Calculations on a freestanding sheet of TaPtSe<sub>2</sub>Te<sub>2</sub> with optB86b-vdW yield a density of states within about 0.2 eV of the Fermi level of 0.553 states/eV per atom. Calculations on CdSiAs<sub>2</sub> (cadmium silicon arsenide) [#40] with WC yield a density of states within about 0.4 eV of the Fermi level of 0.183 states/eV per atom.